HSE06 hybrid DFT predicts that the N(O)-N(O) associate in m-ZrO2 (charge +1, spin 1/2, on the O site with 3 Zr at a mean 2.09 Å and the O site with 3 Zr at a mean 2.09 Å, about C1 symmetry, nucleus: Zr with 6 O at 2.06 to 2.29 Å and 1 N at 2.21 Å, 2.21 Å from the atom with the most spin) (remark: the isotropic part is numerically unsure by about 3 MHz; the isotropic part lacks core polarization) has a zirconium-91 principal hyperfine coupling (smallest in magnitude) of 2.89 MHz, an intermediate-magnitude principal value of the ⁹¹Zr hyperfine tensor of 5.55 MHz and an A(⁹¹Zr) principal value (largest in magnitude) of 6.06 MHz.
HISS predicts that a vacancy of O in rutile SnO2 (P42/mnm) (net spin 0 μB at charge +2 and 1 μB at charge +1) (remark: from an extrapolated curve; such barriers missed their lab check, and real ones can be far lower) has a classical e⁻ capture barrier (CCD curve crossing, q_initial = +2) of 0.00 eV, a Marcus barrier for conduction-band electron capture by the +2 charge state of 0.01 eV and a Marcus barrier height for hole trapping at the defect with charge +1 of 1.18 eV.
RPBE//rev-vdW-DF2 gives the reaction Ni(iPr-amd)2(g) + 2 SiH3CH3(g) → NiSi2(s) + 7 C2H2(g) + 4 HCN(g) + 14 H2(g) (iPr-amd: N,N'-diisopropylacetamidinate) (remark: this method missed its lab check, putting depositions too far uphill) a reaction energy (electronic) of 24.42 eV, a reaction free energy at 200 °C with each gas at 1 bar of 6.27 eV, a reaction free energy at 300 °C with each gas at 1 bar of 3.20 eV and a reaction free energy at 400 °C with each gas at 1 bar of 0.09 eV.
PW6B95-D3(BJ)//ωB97X-D3(BJ) predicts that Ti(CH3)Cl3 + N2H4 → Ti(NH2NH)(CH3)Cl2 + HCl (gas-phase protonolysis) (remark: the same calculation in ωB97M-V missed its lab check on transition metals' reaction enthalpies) has a ΔH_rxn at 298 K of 23.9 kJ/mol.
PBEsol on HSE06 geometries predicts that Ca on Hf's site next to S on O's site in monoclinic HfO2 (P21/c) (charge +1, spin 1/2, on the O site with 3 Hf at a mean 2.08 Å, about C1 symmetry, nucleus: Ca with 6 O at 2.15 to 2.42 Å and 1 S at 2.68 Å, part of the defect, 2.68 Å from the atom with the most spin) (remark: this charge is never the stable one) has a ⁴³Ca quadrupolar coupling constant C_Q of -3.18 MHz and a ∫(ρ↑ − ρ↓) dV over the atom's Voronoi cell of 0.023 electrons.
r2SCAN on HSE06 geometries gives the point defect La(Zr) in zircon-type ZrSiO4 (charge +1, spin 1, about C1 symmetry, nucleus: O with 1 Si at 1.66 Å and 2 Zr at 2.20 to 2.30 Å, 2.26 Å from the atom with the most spin) (remark: the defect's images may have set the spin's place) a ∫(ρ↑ − ρ↓) dV over the atom's Voronoi cell of 0.329 electrons.
r2SCAN meta-GGA predicts that an ordered alloy with scandium at a site fraction x = 1/6 on the gallium sublattice of GaN (P63mc) (hexagonal wurtzite, P31m-symmetric Ga5ScN6 cell with no net charge, shear deformation in the (10-10)[-12-10] system, otherwise stress-free) has a normal strain ε_n across the shear plane at γ = 21% of 2.7 %, a normal strain ε_n across the shear plane at γ = 24.5% of 3.3 %, a normal strain ε_n across the shear plane at γ = 26.3% of 3.5 %, a normal strain ε_n across the shear plane at γ = 28% of 3.8 %, a normal strain ε_n across the shear plane at γ = 29.8% of 4.0 % and a normal strain ε_n across the shear plane at γ = 31.5% of 4.1 %.
PBEsol on r2SCAN geometries gives vacancy-mediated Be diffusion in TiTaN2 (I41/amd) (ordered alloy, substitutional on the N site, paired with a N vacancy) (remark: the same calculation in r2SCAN missed its lab check; diffusion in real samples may be far faster) an equilibrium-vacancy diffusion activation energy with the chemical potential set by N2 of 4.51 eV.
HSE06 hybrid DFT gives an O vacancy near the interface of HfO2 on GaN(0001) (3.5 Å into the amorphous HfO2 from interface 2, the N face, (000-1), of GaN against HfO2, at a site bonded to 4 Hf) (remark: one site in one model) an integrated spin density in charge state +1 of 1 Bohr magnetons, a minimum Hf–Hf distance across the vacancy (q = +1) of 3.15 Å and a largest atomic Hirshfeld spin population, on Hf, charge state +1 of 0.27 Bohr magnetons.
r2SCAN+rVV10 gives the reaction Si-CH3 + HBr → Si-Br + CH4 of one molecule with one Si-CH3 bond in organosilicate glass (SiCOH) with one methyl group to each Si (modelled as Si22C22O33H66) (at one 1.84 Å bond picked as typical, with the attacked Si bonded to O at 1.62, O at 1.63, O at 1.63 and C at 1.84 Å, and the leaving C to 3 H and 1 Si at angles of 111°, 111° and 111° to the bond, before the molecule comes) (remark: the glass is a bond-switching model) a Bader atomic charge Q of the attacked silicon centre of 3.16 e and a q_Bader(leaving C) of -0.74 e.
transition-state theory on r2SCAN+rVV10 gives a single Mo adatom on the Al_0.75Zr_0.25 top layer of Al(111) (remark: not checked against measurements; the adatom is metastable, as it's lower once it enters or rearranges the surface; functionals disagree on its spin; the added element's arrangement is assumed; the prefactor is assumed, and may be tenfold off) a site-exchange rate per path with a top-layer atom, 25 °C of 7.6e+08 s⁻¹, a site-exchange rate per path with a top-layer atom, 100 °C of 3.9e+09 s⁻¹, a site-exchange rate per path with a top-layer atom, 250 °C of 2.5e+10 s⁻¹ and a site-exchange rate per path with a top-layer atom, 400 °C of 7.2e+10 s⁻¹.
LAK on r2SCAN geometries gives a Ga atom (bonded to 4 O at 1.83 to 1.86 Å) in amorphous 1:3:2 indium-gallium-zinc oxide (defect-free quenched configuration #8) (remark: such values missed their lab check; a learned potential made the glass) a C_Q(⁷¹Ga) of 10.6 MHz.
optB86b-vdW on r2SCAN geometries gives the point defect In(N) in V2N (P-31m) (most favorable crystallographically distinct site, rich conditions limited only by the pure elements or spontaneous vacancies, no other intermetallics or compounds included) (remark: not checked against measurements) a dissolution energy of In from bulk In (V-rich) of 6.19 eV and a dissolution energy of In from bulk In (N-rich) of 9.47 eV.
PBEsol on r2SCAN geometries predicts that vacancy-mediated Mo diffusion in ScAl (Pm-3m) (substitutional on the Al site, paired with V_Al) (remark: the same calculation in r2SCAN missed its lab check; the whole cell distorts, so it may depend on the cell's size; an upper bound) has a Q at fixed vacancy concentration of 2.92 eV.
RPBE ΔSCF on r2SCAN+rVV10 geometries gives a surface W atom (bonded to H and 10 W, and to C of the adsorbate; level with the adsorbate-free surface's top heavy atom; one of 3 alike) beside the adsorbed product of the step C5H5* → C5H4* + H* (earlier: Cp is adsorbed alone) on clean W(110) surface (coverage 0.88 × 10¹⁴ cm⁻²) (remark: its lab check passed, but had no case like this; the product may have lower forms) a binding energy of the W 4f7/2 photoemission line (zero at the Fermi level, calibrated using one measured line) of 31.17 eV and a W 4f7/2 binding energy shift relative to the substrate peak of -0.22 eV.
r2SCAN meta-GGA predicts that a Ga atom (bonded to 5 O; 3.25 Å from the defect) at interstitial H (charge -1; as H on metal; nearest metals Ga at 1.6 Å, Zn at 2.2 Å, Zn at 2.8 Å, Ga at 2.9 Å and Ga at 3.0 Å) in amorphous gallium-zinc oxide (5:1 Ga:Zn) (remark: such values missed their lab check; a learned potential made the glass; usually not the lowest form at this charge) has a C_Q(⁷¹Ga) of 20.3 MHz and an electric-field-gradient (EFG) asymmetry η of 0.13.